First-principles data

| formula | symmetry | case | theory | core-electron binding energy (CEBE) measured from the VB top [eV] |
|---|---|---|---|---|
| Sr3P6O6N8 | P-3 | O 1s | HSE06 hybrid DFT | 528.66 |